defective WZ Al₀.₇₅Sc₀.₂₅N ([V_cation] = 4.17% of cation sites, [V_N] = 4.17% of N sites, mutually compensating), zero pressure, single Al₃₄Sc₁₂N₄₆ SQS realization, uniform (no nucleation or domain walls) switching through the layered hexagonal structure by r2SCAN -> half the switched polarization along c 95.6 μC cm⁻²
wurtzite GaN alloyed with Sc at 16.7% of the cation sites, (0001) epitaxial film, biaxial strain of +2%, alloy modelled by one Ga₄₀Sc₈N₄₈ SQS, spatially uniform P reversal passing through hexagonal BN-like layers by r2SCAN+rVV10 -> half the switched polarization along c 117.4 μC cm⁻², average anion displacement during polarization switching, measured against the cations 1.153 Å, mean effective charge of an anion over its switching displacement -3.07 e
wurtzite Al0.75Sc0.25N with Gd on 2.08% of the cation sites, stress-free, one quasi-random Al35Sc12GdN48 cell, uniform polarization reversal through the layered hexagonal structure by PBEsol -> half the switched polarization along c 114.8 μC cm⁻²
wurtzite AlN alloyed with Sc at 33.3% of the cation sites, (0001) epitaxial film, biaxial strain of +2%, alloy modelled by one Al₃₂Sc₁₆N₄₈ SQS, spatially uniform P reversal passing through hexagonal BN-like layers by PBEsol -> half the switched polarization along c 91.0 μC cm⁻²
wurtzite AlN alloyed with Sc at 8.33% of the cation sites, (0001) epitaxial film, biaxial strain of +1%, alloy modelled by one Al₄₄Sc₄N₄₈ SQS, spatially uniform P reversal passing through hexagonal BN-like layers by r2SCAN+rVV10 -> half the switched polarization along c 124.2 μC cm⁻², average anion displacement during polarization switching, measured against the cations 1.113 Å, mean effective charge of an anion over its switching displacement -3.01 e
wurtzite Al0.75Sc0.25N with Y on 8.33% of the cation sites, (0001) film at -3% biaxial strain, one quasi-random Al32Sc12Y4N48 cell, uniform polarization reversal through the layered hexagonal structure by LDA -> half the switched polarization along c 127.6 μC cm⁻²
wurtzite GaN alloyed with B at 16.7% of the cation sites, (0001) epitaxial film, biaxial strain of -2%, alloy modelled by one Ga₄₀B₈N₄₈ SQS, spatially uniform P reversal passing through hexagonal BN-like layers by PBEsol -> half the switched polarization along c 149.9 μC cm⁻²
wurtzite GaN alloyed with Sc at 41.7% of the cation sites, zero pressure, single Ga₂₈Sc₂₀N₄₈ SQS realization, uniform (no nucleation or domain walls) switching through the layered hexagonal structure by LDA -> half the switched polarization along c 112.9 μC cm⁻²
wurtzite GaN alloyed with Gd at 8.33% of the cation sites, (0001) epitaxial film, biaxial strain of -3%, alloy modelled by one Ga₄₄Gd₄N₄₈ SQS, spatially uniform P reversal passing through hexagonal BN-like layers by PBEsol -> half the switched polarization along c 140.2 μC cm⁻²
wurtzite Al0.83Sc0.17N with Y on 16.7% of the cation sites, stress-free, one quasi-random Al32Sc8Y8N48 cell, uniform polarization reversal through the layered hexagonal structure by LDA -> half the switched polarization along c 107.1 μC cm⁻²
wurtzite Al₀.₇₅Sc₀.₂₅N alloyed with B at 8.33% of the cation sites, zero pressure, single Al₃₂Sc₁₂B₄N₄₈ SQS realization, uniform (no nucleation or domain walls) switching through the layered hexagonal structure by r2SCAN -> half the switched polarization along c 122.6 μC cm⁻²
wurtzite GaN alloyed with Sc at 33.3% of the cation sites, (0001) epitaxial film, biaxial strain of 0%, alloy modelled by one Ga₃₂Sc₁₆N₄₈ SQS, spatially uniform P reversal passing through hexagonal BN-like layers by LDA -> half the switched polarization along c 118.6 μC cm⁻²
wurtzite GaN alloyed with Sc at 29.2% of the cation sites, zero pressure, single Ga₃₄Sc₁₄N₄₈ SQS realization, uniform (no nucleation or domain walls) switching through the layered hexagonal structure by PBEsol -> half the switched polarization along c 119.4 μC cm⁻²
wurtzite GaN alloyed with Sc at 25% of the cation sites, (0001) epitaxial film, biaxial strain of -1%, alloy modelled by one Ga₃₆Sc₁₂N₄₈ SQS, spatially uniform P reversal passing through hexagonal BN-like layers by r2SCAN -> half the switched polarization along c 125.7 μC cm⁻²
wurtzite GaN alloyed with B at 12.5% of the cation sites, zero pressure, single Ga₄₂B₆N₄₈ SQS realization, uniform (no nucleation or domain walls) switching through the layered hexagonal structure by r2SCAN+rVV10 -> half the switched polarization along c 141.0 μC cm⁻², average anion displacement during polarization switching, measured against the cations 1.248 Å, mean effective charge of an anion over its switching displacement -2.97 e
wurtzite AlN alloyed with Sc at 29.2% of the cation sites, zero pressure, single Al₃₄Sc₁₄N₄₈ SQS realization, uniform (no nucleation or domain walls) switching through the layered hexagonal structure by PBEsol -> half the switched polarization along c 112.9 μC cm⁻²
wz-AlN with B on 16.7% of all cation sites, added plane by plane to adjacent (0001) layers, free of stress, Al₄₀B₈N₄₈ per cell, coherent 180° polarization switching through the hexagonal layered form by r2SCAN+rVV10 -> half the switched polarization along c 145.2 μC cm⁻², average anion displacement during polarization switching, measured against the cations 1.205 Å, mean effective charge of an anion over its switching displacement -2.97 e
GaN (wurtzite, P6_3mc), (0001)-oriented film at -2% epitaxial strain, biaxial, uniform switching through the hexagonal layered (h-BN-type) phase by r2SCAN+rVV10 -> half the switched polarization along c 142.6 μC cm⁻², average anion displacement during polarization switching, measured against the cations 1.343 Å, mean effective charge of an anion over its switching displacement -2.91 e
wurtzite AlN with B on 25% of the cation sites, with the dopants filling whole columns along c, stress-free, Al36B12N48 cell, uniform polarization reversal through the layered hexagonal structure by r2SCAN+rVV10 -> half the switched polarization along c 145.6 μC cm⁻², average anion displacement during polarization switching, measured against the cations 1.116 Å, mean effective charge of an anion over its switching displacement -2.98 e
wurtzite Al₀.₆₇Sc₀.₃₃N alloyed with Ga at 16.7% of the cation sites, (0001) epitaxial film, biaxial strain of +3%, alloy modelled by one Al₂₄Sc₁₆Ga₈N₄₈ SQS, spatially uniform P reversal passing through hexagonal BN-like layers by LDA -> half the switched polarization along c 86.6 μC cm⁻²
wurtzite AlN alloyed with Gd at 33.3% of the cation sites, (0001) epitaxial film, biaxial strain of -2%, alloy modelled by one Al₃₂Gd₁₆N₄₈ SQS, spatially uniform P reversal passing through hexagonal BN-like layers by r2SCAN+rVV10 -> half the switched polarization along c 119.1 μC cm⁻², average anion displacement during polarization switching, measured against the cations 1.272 Å, mean effective charge of an anion over its switching displacement -2.91 e
wurtzite GaN alloyed with Gd at 41.7% of the cation sites, zero pressure, single Ga₂₈Gd₂₀N₄₈ SQS realization, uniform (no nucleation or domain walls) switching through the layered hexagonal structure by r2SCAN+rVV10 -> half the switched polarization along c 102.0 μC cm⁻², average anion displacement during polarization switching, measured against the cations 1.187 Å, mean effective charge of an anion over its switching displacement -3.01 e
B4-type ZnO with 50% of its cation sites occupied by Mg, columnar dopant ordering along the c axis, free of stress, Zn₂₄Mg₂₄O₄₈ per cell, coherent 180° polarization switching through the hexagonal layered form by PBEsol -> half the switched polarization along c 80.8 μC cm⁻²
wurtzite GaN alloyed with Gd at 25% of the cation sites, zero pressure, single Ga₃₆Gd₁₂N₄₈ SQS realization, uniform (no nucleation or domain walls) switching through the layered hexagonal structure by r2SCAN -> half the switched polarization along c 113.4 μC cm⁻²